Computed values

Compound, Space group, Functional, Result
C5H5O4Cl, P-1, r²SCAN+rVV10, V_zz(Cl) 34.3 ×10²¹ V/m²; EFG asymmetry parameter η at the Cl site 0.23; Cl NQCC (absolute value) 67.7 MHz; maximum chlorine nuclear quadrupole resonance (NQR) frequency 34.2 MHz
CaCo₂SbN, "Cmcm, No. 63", r2SCAN meta-GGA, average QTAIM charge of Ca 1.46 e; average QTAIM charge of Co 0.16 e; average QTAIM charge of Sb -0.39 e; average QTAIM charge of N -1.39 e